PdTe₂(0001)/Nb₅Se₄(110) junction; r2SCAN+rVV10; work of separation: 0.82 J/m2; shortest interfacial contact distance: 2.79 Å; work function difference (film minus the substrate): 1.11 eV